First-principles data

Task: estimate the HSE06 result for Nd2H2SeS (P-3m1) (remark: 4f levels left out).
Answer: calculated Eg 2.76 eV

Q: What does HSE06 give for RbY2AgS4 (Cmcm)?
A: The calculated Eg is 2.26 eV.

Q: What does r2SCAN give for Sc2Ru5AlSi2 (No. 127)?
A: The calculated Eg is 0.00 eV.

Task: estimate the HSE06 result for LiCoC4O4 (No. 215).
Answer: calculated Eg 5.39 eV

Task: estimate the r2SCAN result for BaCdGe (No. 194).
Answer: calculated Eg 0.00 eV

Q: What does HSE06 give for YTiO3 (No. 9)?
A: The calculated Eg is 1.65 eV.
In experiments on YTiO3 (orthorhombic perovskite, Pnma), the band gap is 1.0 eV (Mott gap).

Q: What does HSE06 give for KIrAsO6 (No. 149)?
A: The calculated Eg is 1.58 eV.

Q: What does r2SCAN+rVV10 give for C9H8Br2O (No. 14)?
A: The calculated Eg is 3.99 eV.